Simulation summary

Calculations on a (110) slab of CrMo₂W (F4̄3m) (8.7 Å thin film) with DFT (LDA) yield a maximum local spin moment of 0.908 Bohr magnetons.
With DFT-PBEsol, we obtain for V_{F} (q = 0) in AgCsF₆Zr (P312) (54-atom simulation cell) a M_tot per cell of 1 Bohr magnetons and a maximum local spin moment of 0.161 Bohr magnetons.
Calculations on a (100) slab of Ag₂S₃Sb (Imm2) (9.2 Å thin film) with MGGAC yield an ionisation energy of 6.0 eV.
Calculations on Mn3Rh (Pm-3m) with DFT-PBEsol yield a N(E) within ~0.2 eV of E_F of 1.460 states/eV per atom and an average band velocity magnitude at E_F of 3.126 10⁵ m/s.